compound & space group & case & functional & remark & instantaneous on-site magnetic moment along a single axis from dynamical mean-field theory applied to the frontier bands [μ_B] \\
\hline
VZrO$_{4}$ & P2/c & bands: r2scan, kelvin: 600 & r²SCAN+DMFT on the frontier bands at 600 K & - & 1 \\
perovskite VSmO$_{3}$ & - & bands: r2scan, kelvin: 600 & r²SCAN+DMFT on the frontier bands at 600 K & 4f moments left out & 1.99 \\
α-CrSr$_{2}$O$_{4}$ & - & bands: r2scan, kelvin: 600 & r²SCAN+DMFT on the frontier bands at 600 K & - & 1.98 \\